First-principles data

A Zn atom (neighbours O at 1.90, 1.91, 1.98 and 2.11 Å; nearest metal In at 3.06 Å; 2.87 Å from the defect) at interstitial H (charge +1; as a hydroxyl; nearest metals In at 2.6 Å, In at 2.7 Å, Zn at 2.9 Å, In at 2.9 Å and In at 3.1 Å) in amorphous In-Ga-Zn-O (In:Ga:Zn = 3:1:1) was studied in HSE06 on r²SCAN geometries (remark: such values missed their lab check; a learned potential made the glass), where its ⁶⁷Zn quadrupole coupling constant (C_Q) equals 33.7 MHz and its EFG asymmetry parameter η equals 0.12.

Within r2SCAN, a Ga atom (bonded to 4 O; 3.80 Å from the defect) at an O vacancy (charge +2; the missing O was bonded to 1 In, 2 Ga and 1 Zn; nearest metals Ga at 2.1 Å, Ga at 2.2 Å, In at 2.5 Å, Zn at 2.8 Å and Ga at 3.7 Å) in underdense amorphous InGaZnO₄ of density 5.53 g/cm³ (remark: such values missed their lab check; a learned potential made the glass) is found to have a ⁷¹Ga quadrupole coupling C_Q (eQV_zz/h) of -20.5 MHz and an EFG asymmetry parameter η of 0.87.

a layer of N(CH₃)₂ adsorbed on the silicon-terminated (210) face of HfSi (indexed with b < c < a) (in-plane cell area 1.07 nm²) was studied in optB88-vdW//rev-vdW-DF2 (remark: not checked against measurements), where its integral formation energy per adsorbate at 0.9 nm⁻² coverage, vs. CH₄(g), NH₃(g) and H₂(g) equals 0.87 eV, its integral formation energy per adsorbate at 1.9 nm⁻² coverage, vs. CH₄(g), NH₃(g) and H₂(g) equals 0.83 eV, its integral formation energy per adsorbate at 2.8 nm⁻² coverage, vs. CH₄(g), NH₃(g) and H₂(g) equals 0.84 eV, its integral formation energy per adsorbate at 3.7 nm⁻² coverage, vs. CH₄(g), NH₃(g) and H₂(g) equals 0.83 eV, its integral formation energy per adsorbate at 4.7 nm⁻² coverage, vs. CH₄(g), NH₃(g) and H₂(g) equals 0.95 eV and its integral formation energy per adsorbate at 5.6 nm⁻² coverage, vs. CH₄(g), NH₃(g) and H₂(g) equals 1.29 eV.

The reaction Cl* + H* → HCl (ligand's removal by adsorbed hydrogen; following HCl → Cl* + H*) on clean Ru(0001) (A = 1.01 nm² per surface cell) was studied in rev-vdW-DF2//r²SCAN+rVV10 (remark: not checked against measurements), where its ΔE to the non-interacting products (reaction energy) equals 2.34 eV, its energy of reaction to the adsorbed products (desorption not included) equals 1.99 eV and its product desorption energy equals 0.35 eV.

Within rev-vdW-DF2, Rh(EtCp) adsorbed on Rh(111) is found to have a shortest bond from adsorbate Rh to surface Rh of 2.52 Å, a d_max(C-C) within the adsorbate of 1.52 Å and a longest Rh-C bond length in the adsorbate of 2.22 Å.

the reaction Ta(CH3O)3* → Ta(CH3O)2* + CH3O* on Si-terminated TaSi2(10-12) was studied in r²SCAN+rVV10//rev-vdW-DF2 (remark: the same calculation in rev-vdW-DF2 missed its lab check; the surface itself rearranges; only an estimate, as no saddle converged), where its reaction barrier measured from the adsorbed reactant equals 0.76 eV.

InGaZnO₄ (space group R3m) doped with 1.4×10²¹ cm⁻³ W on 11.1% of the Zn sites (Ga and Zn on separate crystal planes, periodically arranged neutral dopants, cell fixed to the undoped r2SCAN one, site point group m, spin-orbit interaction omitted) was studied in LAK on r²SCAN geometries (remark: not checked against measurements), where its tungsten character of the conduction band edge equals 1.0 % and its minority-minus-majority spin splitting of the conduction band minimum (CBM) equals 0.038 eV.

Within r²SCAN+rVV10, the reaction Zr-O + H2 → Zr-H + H-O of one molecule with one Zr-O bond in amorphous ZrO2 (mean over 3 typical bonds) (remark: barely checked against measurements; a learned potential made the glass; probably about 0.2 eV too low, to judge by coupled cluster on molecules; the search is unsure in glasses with a metal; at some sites the attacked bond doesn't fully break) is found to have a barrier height ΔE‡ relative to the infinitely separated molecule and glass of 2.24 eV.

Within r²SCAN+rVV10, an inhibitor layer of isopropanol (bound by iPrOH → C3H7O* + ½ H2) on clean TiN(100) (grafting density 0.6 molecules/nm², 1.78 nm² simulation cell) (remark: its electronic state is in doubt) is found to have an average length of the O–Ti bonds anchoring the molecules to the surface of 1.83 Å, a mean net Bader charge of the largest adsorbed fragment per molecule of -0.61 e and a difference in cell dipole moment, inhibited minus uninhibited surface (positive if its positive end points outward) of 0.02 e Å.

the reaction AlH(CH3CH(CH3)O)* → Al(CH3CH(CH3)O)* + H* on Al-terminated Al3Ti(110) was studied in harmonic transition-state theory on RPBE//rev-vdW-DF2, where its log10(kf/s⁻¹) at 200 °C equals 6.9, its log10(kf/s⁻¹) at 300 °C equals 8.2, its log10(kf/s⁻¹) at 400 °C equals 9.0 and its log10 kb (s⁻¹ per site, unit coverages) at 300 °C equals 11.3.

a threefold-coordinated Si with two C and one N neighbours and an unpaired dangling bond, near the nitrided SiO₂/4H-SiC(11-20) interface (0.6 Å into the 4H-SiC from interface 1, total charge 0, reaction: Si• + H2O → Si-OH + H) was studied in RPBE (remark: one path at one site in one model; an end point may not be fully relaxed; more than one step, with one saddle converged; the path dips below its end; not checked against measurements), where its ETS − EFS equals 0.73 eV.

Within ωB97M-V/SMD//B3LYP-D4, the aqueous reaction H8N4Si2 (SMILES N[Si]1(N)N[SiH2]N1) + H2O → Si(OH)(NH2)2(NHSiH2NH2) (undissociated molecules at 1 mol/L in pure water, no explicit solvent) (remark: checked against only a few measurements) is found to have a free energy of reaction ΔGr (T = 25 °C) of -87.9 kJ mol⁻¹ and an electronic reaction energy of -125.0 kJ mol⁻¹.

Within HSE06 ΔSCF on r²SCAN+rVV10 geometries, a surface Al atom (bonded to 5 O, and to N of the adsorbate; 1.9 Å below the adsorbate-free surface's top heavy atom) beside intact adsorbed HNEtMe on a-Al₂O₃ functionalized with OH at 7.2 groups/nm² (surface coverage 0.90 nm⁻²) (remark: one small patch, and a learned potential made the glass; the surface is metastable, as it has a lower form) is found to have an Al 2p3/2 binding energy shift relative to the substrate peak of 0.47 eV.

the reaction CH3NC(CH3)NC* → CH2NC(CH3)NC* + H* on Co/Si-terminated CoSi(100) was studied in harmonic transition-state theory on RPBE//rev-vdW-DF2, where its log10(kf/s⁻¹) at 200 °C equals 5.0, its log10(kf/s⁻¹) at 300 °C equals 6.2, its log10(kf/s⁻¹) at 400 °C equals 7.1 and its log10 kb (s⁻¹ per site, unit coverages) at 300 °C equals 8.9.

An Al-on-Hf substitution (Al_Hf) in hafnium zirconium oxide (HfZrO₄) (Pc) (polar orthorhombic phase, Hf and Zr in alternate (001) planes, charge 0, spin 1/2, about C1 symmetry, nucleus: Al with 6 O at 1.90 to 2.00 Å, part of the defect, 1.97 Å from the atom with the most spin) was studied in HSE06 (remark: a lower, rearranged state exists; the isotropic part lacks core polarization), where its aluminum-27 A-tensor principal value closest to zero equals -22.9 MHz, its principal ²⁷Al hyperfine coupling of second-largest magnitude equals -25.6 MHz and its principal ²⁷Al hyperfine coupling of largest magnitude equals -25.9 MHz.

Within TASK, a Ga dangling bond (backed by two As and one O) with Si in place of the Ga near the interface of Al2O3 on cation-terminated In0.5Ga0.5As(001) (0.4 Å below interface 1 on the In₀.₅Ga₀.₅As side, top Al₂O₃/cation-terminated In₀.₅Ga₀.₅As(001) interface) (remark: one site in one model; a metastable level in HSE06; a nearby site is lower; a lower state of another sort isn't counted; the same calculation in HSE06 missed its lab check) is found to have an ε(-1/-2) − E_VBM, In₀.₅Ga₀.₅As of 0.63 eV.

Within HSE06 + Boltzmann transport with a constant relaxation time, tantalum rhenium silicide (TaReSi) (Ima2) (geometry optimized at the r²SCAN level, axis convention c < a < b) (remark: the same calculation in r2SCAN missed its lab check on Hall coefficients for a constant mean free path) is found to have an ordinary RH at 295 K (H ∥ a, low-field limit, negative if electron-like) of 6.53 ×10⁻¹⁰ m³/C, a normal Hall coefficient at 295 K (low field along b, negative for n-type conduction) of -11.1 ×10⁻¹⁰ m³/C, a 295 K low-field ordinary Hall coefficient (B along c, electrons negative, holes positive) of 5.99 ×10⁻¹⁰ m³/C and a low-field ordinary Hall constant at 295 K, averaged over field directions (positive if hole-like) of 0.484 ×10⁻¹⁰ m³/C.

Within scalar-relativistic CCSD(T), the Ne + Au system (two neutral atoms in free space) (ΔE = E_pair − ΣE_atom, lowest electronic state identified) (remark: not checked against measurements) is found to have an interaction energy at a separation of 0.7 Å of 385.0 eV, an interaction energy at a separation of 0.8 Å of 235.1 eV, an interaction energy at a separation of 0.9 Å of 147.2 eV, an interaction energy at a separation of 1 Å of 93.28 eV, an interaction energy at a separation of 1.1 Å of 59.76 eV and an interaction energy at a separation of 1.2 Å of 37.80 eV.

antipolar orthorhombic (Pbca) ZrO2 with Ga on 3.12% of the cation sites and F on 1.56% of the anion sites (stress-free, one quasi-random Zr31GaO63F cell) was studied in HSE06 on r²SCAN+rVV10 geometries (remark: not checked against measurements), where its energy above the polar orthorhombic phase (Pca2_1) equals -0.2 meV per formula unit.

the CH₂C(O)CHNCH* + O* → CH₂C(O)CHNC* + OH* step on the (111) surface of Cu was studied in optB88-vdW//rev-vdW-DF2 (remark: not checked against measurements), where its reaction energy with each species adsorbed separately equals -0.37 eV.

the rupture of the Si–N linkage of Si(NHSiH₃)F₂–NHSiH₃ (a molecular model of silicon nitride) by HF and H₃O⁺ acting together in water (associative mechanism, 3 additional explicit waters, preformed etchant complex at 1 mol/L) was studied in ωB97M-V/C-PCM//B3LYP-D4 (remark: this method missed its lab check; a structure keeps a stray imaginary mode), where its ΔG‡(TS1) vs. separated reactants (Si–F formation + H transfer, 25 °C) equals 47.7 kJ mol⁻¹.

Within RPBE//rev-vdW-DF2, NH₃(ads) on Cl-precovered Mo(110) with an Cl areal density of 5.3 × 10^14 cm⁻² (in-plane cell area 1.12 nm²) (remark: the same calculation in rev-vdW-DF2 missed its lab check on clean surfaces) is found to have an adsorption energy, with more negative values meaning stronger binding of -0.33 eV and a coverage-induced change in adsorption energy from the clean surface (positive if weaker) of 0.34 eV.

Within transition-state theory on r²SCAN+rVV10, the reaction C5H7O2* + H2O → Hacac + OH* at a full inhibitor layer of acetylacetone (enol) (bound by Hacac + OH* → C5H7O2* + H2O; 2.8 per nm²) on OH-covered wurtzite CoO(0001) (5.7 bridging OH/nm²) as a model for the native oxide on Co (at a gas pressure of 10 Pa, in a 1.40 nm² simulation cell) (remark: this method missed its lab check on layers' densities and losses; a higher saddle may lie on the way; a lower path may exist; includes a rearrangement of the surface; the saddle may be that of another motion) is found to have a kB T² d ln k/dT for the reaction from the adsorbed state at 250 °C of 1.62 eV, a log₁₀ of the Arrhenius prefactor for the surface reaction starting from the adsorbed state, in s⁻¹, at 250 °C of 13.8 and a log10 k_fwd (k_fwd in s⁻¹, adsorbed reactant) at 250 °C of -1.9.

Within r²SCAN+rVV10//rev-vdW-DF2, the surface reaction MoO₂Br(ads) → MoOBr(ads) + O(ads) on the Mo/N-terminated (001) plane of β-Mo₂N (remark: this method puts whole depositions too far uphill) is found to have a reaction energy with each species adsorbed separately of 0.27 eV.

the gas-phase dissociative electron attachment e⁻ + MoO2HCl → MoO2Cl⁻ + H was studied in r²SCAN-D4//ωB97X-D3(BJ) (remark: not checked against measurements; a ground state's spin is unsure), where its 0 K thermochemical threshold energy equals 0.64 eV.

Within ωB97X-D3(BJ), gaseous NHBr2⁺ (doublet, cation of: dibromoamine) is found to have a Hirshfeld charge of the nitrogen atom of -0.01 e, a Hirshfeld charge of the hydrogen atom of 0.22 e, a Hirshfeld charge q(Br) per atom of 0.40 e, a Hirshfeld spin population ρ_spin(N) of 0.50, a Hirshfeld spin population ρ_spin(H) of 0.02 and a Hirshfeld spin density on each bromine atom of 0.24.

An O atom (bonded to 2 Si at 1.61 to 1.62 Å with an angle of 125°; 2.3 Å into the amorphous SiO2 from the SiO2/HfO2 interface nearest the channel's upper face) in a stack of La-doped HfO₂/SiO₂ dielectric stack on the (001) surface of silicon was studied in HSE06 (remark: one small model of the interface), where its q_IAO(O) in the ground state equals -0.92 e.

Within transition-state theory on rev-vdW-DF2//r²SCAN+rVV10, the reaction C3H9Si* + H2 → C3H10Si + H* at a full inhibitor layer of hexamethyldisilazane (bound by SiMe3(NHSiMe3) + H* → SiC3H9* + SiC3H11N; 2.8 per nm²) on amorphous SiO2 with 4.1 OH per nm² (1.45 nm² cell, gas at 10 Pa) (remark: r2SCAN+rVV10 missed its lab check on layers' densities and losses; one patch of a glass that a learned potential made; the slab has a lower form) is found to have a kB T² d ln k/dT for the reaction from the adsorbed state at 250 °C of 2.38 eV, a log10 k_fwd (k_fwd in s⁻¹, adsorbed reactant) at 250 °C of -13.7, a log10 of the backward rate constant (s⁻¹) at 250 °C of -2.8 and a base-10 logarithm of the reactive sticking coefficient, 250 °C of -25.6.

the reaction NH2* → NH* + H* on Si-terminated ZrSi2(021) (axes c < a < b) was studied in optB88-vdW//rev-vdW-DF2 (remark: not checked against measurements), where its reaction energy with each species adsorbed separately equals -0.13 eV.

Within RPBE, CrB-type HfAl (remark: not checked against measurements) is found to have a ρλ along the a axis at constant λ of 7.23 ×10⁻¹⁶ Ω m², a b-axis ρ₀λ figure of merit in the constant-mean-free-path approximation of 21.6 ×10⁻¹⁶ Ω m², a ρ₀λ product along c (constant mean free path approximation) of 20.1 ×10⁻¹⁶ Ω m² and a direction-averaged ρ₀λ product (constant mean free path approximation) of 12.8 ×10⁻¹⁶ Ω m².

Within ωB97M-V//ωB97X-D3(BJ), gaseous TaF5(CO) (name: carbonylpentafluorotantalum) (remark: not checked against measurements) is found to have an adiabatic IP (cation undergoes rearrangement) of 11.52 eV, an E(neutral) − E(anion) with both at the neutral equilibrium geometry of 0.47 eV, an adiabatic electron affinity (AEA) of 1.71 eV and an anion vertical electron detachment energy (VEDE) of 2.87 eV.

Within RPBE//rev-vdW-DF2, tantalum boride (Ta₃B₂) (P4/mbm) (remark: not checked against measurements) is found to have a Gibbs free energy of formation at 200 °C (harmonic approximation) of -0.659 eV/atom, a Gibbs free energy of formation at 300 °C (harmonic approximation) of -0.655 eV/atom and a Gibbs free energy of formation at 400 °C (harmonic approximation) of -0.650 eV/atom.